DFT results

With transition-state theory on r2SCAN+rVV10 (no better than guessing on published processes), we obtain for the initial uptake of RuO4 with no inhibitor on pristine Pt(111) compared to a-SiO2 with a surface OH density of 4.1 per nm² (precursor at 10 Pa) (remark: this method missed its lab check on sticking probabilities; first steps on ideal surfaces, not a film's selectivity; one patch of a glass that a learned potential made; the limits are for a further step that takes 1 s or no time; the slab has a lower form; this approach missed its lab check on selectivity; uptake on Pt(111) may be too high) a lower limit of log10 of the uptake rate on Pt(111) over that on SiO2 (150 °C) of 11.3, a lower limit of log10 of the uptake rate on Pt(111) over that on SiO2 (250 °C) of 10.0, a lower limit of log10 of the uptake rate on Pt(111) over that on SiO2 (350 °C) of 9.1, a upper limit of log10 of the uptake rate on Pt(111) over that on SiO2 (150 °C) of 23.4, a upper limit of log10 of the uptake rate on Pt(111) over that on SiO2 (250 °C) of 22.0 and a upper limit of log10 of the uptake rate on Pt(111) over that on SiO2 (350 °C) of 21.1.